First-principles data

Ti3Ni12Si in P4/mmm was studied in r2SCAN, where its average Bader charge of Ti equals 1.46 e, its average Bader charge of Ni equals -0.40 e and its average Bader charge of Si equals 0.39 e.

Ho2Au5F21 in P-1 was studied in r2SCAN, where its average Bader charge of Ho equals 2.43 e, its average Bader charge of Au equals 1.59 e and its average Bader charge of F equals -0.61 e.

Ag2Se4SnY in P2/m, monoclinic was studied in r2SCAN, where its average Bader charge of Ag equals 0.42 e, its average Bader charge of Y equals 1.96 e, its average Bader charge of Sn equals 1.09 e and its average Bader charge of Se equals -0.97 e.

Within r²SCAN+rVV10, Bi5TiY3 in P63/mcm, hexagonal is found to have an average Bader charge of Y of 1.61 e, an average Bader charge of Ti of 1.15 e and an average Bader charge of Bi of -1.20 e.

Within r2SCAN, Ga21Ni10Y4 in C2/m, monoclinic is found to have an average Bader charge of Y of 1.61 e, an average Bader charge of Ni of -0.65 e and an average Bader charge of Ga of 0.00 e.

Within r2SCAN, LiMoO2(PO4) in P21/c is found to have an average Bader charge of Li of 0.92 e, an average Bader charge of Mo of 2.85 e, an average Bader charge of P of 3.89 e and an average Bader charge of O of -1.28 e.

Within r2SCAN, FeSn3Zr5 in P63/mcm, hexagonal is found to have an average Bader charge of Zr of 1.14 e, an average Bader charge of Fe of -1.08 e and an average Bader charge of Sn of -1.55 e.

Ag2Br4Ge in Fdd2, orthorhombic was studied in r²SCAN+rVV10, where its average Bader charge of Ag equals 0.53 e, its average Bader charge of Ge equals 0.99 e and its average Bader charge of Br equals -0.51 e.

Within r2SCAN, Pt2Y4Zn in R-3m, rhombohedral is found to have an average Bader charge of Y of 1.60 e, an average Bader charge of Pt of -2.69 e and an average Bader charge of Zn of -1.00 e.

Within r²SCAN+U, F19Fe3Sr5 in Cc, monoclinic is found to have an average Bader charge of Sr of 1.75 e, an average Bader charge of Fe of 2.13 e and an average Bader charge of F of -0.80 e.

Sr3AuZn in Pmmn was studied in r2SCAN, where its average Bader charge of Sr equals 1.14 e, its average Bader charge of Au equals -1.98 e and its average Bader charge of Zn equals -1.44 e.

Within r2SCAN, Cu2HfNa2Se4 in C2/m, monoclinic is found to have an average Bader charge of Na of 0.87 e, an average Bader charge of Cu of 0.33 e, an average Bader charge of Hf of 2.09 e and an average Bader charge of Se of -1.12 e.

Within r2SCAN, MgSr6Zn5 in Cmmm, orthorhombic is found to have an average Bader charge of Sr of 1.21 e, an average Bader charge of Mg of -0.66 e and an average Bader charge of Zn of -1.32 e.

La2N3V in Immm, orthorhombic was studied in r2SCAN, where its average Bader charge of La equals 1.80 e, its average Bader charge of V equals 1.37 e and its average Bader charge of N equals -1.66 e.

Within r2SCAN, W2OsB2 in Pnnm is found to have an average Bader charge of W of 0.95 e, an average Bader charge of Os of -0.55 e and an average Bader charge of B of -0.67 e.

Within r²SCAN+rVV10, NpSe4Sr2 in Pbam, orthorhombic is found to have an average Bader charge of Sr of 1.52 e, an average Bader charge of Np of 1.93 e and an average Bader charge of Se of -1.24 e.

Within r2SCAN, Ni3Sn2Zr2 in R3m, rhombohedral is found to have an average Bader charge of Zr of 1.53 e, an average Bader charge of Ni of -0.81 e and an average Bader charge of Sn of -0.32 e.

Within r2SCAN, Ba2ScCmO6 in Fm-3m, cubic is found to have an average Bader charge of Ba of 1.59 e, an average Bader charge of Sc of 2.08 e, a ⟨q_Bader⟩(Cm) of 2.32 e and an average Bader charge of O of -1.26 e.

MoP2Ti in Imm2, orthorhombic was studied in r2SCAN, where its average Bader charge of Ti equals 1.46 e, its average Bader charge of Mo equals 0.72 e and its average Bader charge of P equals -1.09 e.

Within r2SCAN, Se2SnV in P63/mmc, hexagonal is found to have an average Bader charge of Sn of 0.35 e, an average Bader charge of V of 1.32 e and an average Bader charge of Se of -0.84 e.

Ir5PdSc6 in Cmmm, orthorhombic was studied in r2SCAN, where its average Bader charge of Sc equals 1.63 e, its average Bader charge of Ir equals -1.72 e and its average Bader charge of Pd equals -1.17 e.

Ga2LaNi4Sr2 in C2/m, monoclinic was studied in r2SCAN, where its average Bader charge of Sr equals 1.24 e, its average Bader charge of La equals 1.38 e, its average Bader charge of Ni equals -0.79 e and its average Bader charge of Ga equals -0.35 e.

Within r2SCAN, Ge4Rh6Y in P-6m2, hexagonal is found to have an average Bader charge of Y of 1.81 e, an average Bader charge of Rh of -0.48 e and an average Bader charge of Ge of 0.27 e.

TaMo5 in P4/mmm was studied in r2SCAN, where its average Bader charge of Ta equals 0.60 e and its average Bader charge of Mo equals -0.12 e.

Ca5Co3O16Si4 in P-1, triclinic was studied in r²SCAN+U, where its average Bader charge of Ca equals 1.62 e, its average Bader charge of Co equals 1.40 e, its average Bader charge of Si equals 3.29 e and its average Bader charge of O equals -1.59 e.

Within r2SCAN, FeMo5Ta6 in Immm, orthorhombic is found to have an average Bader charge of Ta of 0.61 e, an average Bader charge of Mo of -0.60 e and an average Bader charge of Fe of -0.71 e.

FeIrPtRh in Pmmm, orthorhombic was studied in r2SCAN, where its average Bader charge of Fe equals 0.93 e, its average Bader charge of Rh equals -0.08 e, its average Bader charge of Ir equals -0.36 e and its average Bader charge of Pt equals -0.49 e.

Within r2SCAN, Au2Hg3Sc3 in P-62m, hexagonal is found to have an average Bader charge of Sc of 1.63 e, an average Bader charge of Au of -1.45 e and an average Bader charge of Hg of -0.67 e.

Li2PaI8 in C2/m was studied in r²SCAN+rVV10, where its average Bader charge of Li equals 0.89 e, its average Bader charge of Pa equals 2.13 e and its average Bader charge of I equals -0.49 e.

Within r2SCAN, Ag4Ga3La2Sn in P-4m2, tetragonal is found to have an average Bader charge of La of 1.57 e, an average Bader charge of Ag of -0.67 e, an average Bader charge of Ga of -0.13 e and an average Bader charge of Sn of -0.07 e.

Ba2SrAlGe2 in Ibam was studied in r2SCAN, where its average Bader charge of Ba equals 1.04 e, its average Bader charge of Sr equals 1.18 e, its average Bader charge of Al equals 1.21 e and its average Bader charge of Ge equals -2.24 e.

F6NaScSr in P-31c, trigonal was studied in r2SCAN, where its average Bader charge of Na equals 0.90 e, its average Bader charge of Sr equals 1.75 e, its average Bader charge of Sc equals 2.24 e and its average Bader charge of F equals -0.82 e.